Simulation summary

| formula | space group | system | functional | calculated smallest direct gap [eV] |
|---|---|---|---|---|
| CsLuZr$_2$O$_6$ | No. 38 | pressure: 1.5 GPa | PBEsol+U | 3.975 |